Calculated properties

crystal; case; functional; remark; result
thermal ALD of NiSi on Ni/Si-terminated NiSi(010) (axes b < a < c) from NiCp2, then SiHCl3, then H2; doses: 10 Pa for 2 s then 100 Pa for 10 s then 100 Pa for 10 s, with 5 s purges; a mean-field microkinetic model on rev-vdW-DF2 (worse than guessing on published processes); "this model missed its lab check; growth from the precursor alone may be false; the model has no sink for the precursor's carbon, so any that stays limits growth; some by-products' volatility is assumed; saturation is unsure, as dense layers rebuild the surface; no growth of NiSi; that may be false, as this functional puts deposition too far uphill; not yet steady; deposition starts late, within 200 more cycles"; "net growth per cycle (GPC) of Ni at 100 °C 0.14 atoms/nm²; net growth per cycle (GPC) of Si at 100 °C 0.00 atoms/nm²"
thermal ALD of Ni on Ni(111) from Ni(tmeda)Cl2, then O3, then H2; doses: 10 Pa for 2 s then 100 Pa for 10 s then 100 Pa for 10 s, with 5 s purges, tmeda: tetramethylethylenediamine; a mean-field microkinetic model on r2SCAN+rVV10//rev-vdW-DF2 (worse than guessing on published processes); "this model missed its lab check; the model has no sink for the precursor's carbon, so any that stays limits growth; the precursor may be bound too weakly, as this method favours another spin; no growth of Ni, with solid NiO favoured; that may be false, as this functional puts deposition too far uphill"; net growth per cycle (GPC) of Ni at 100 °C 0.00 atoms/nm²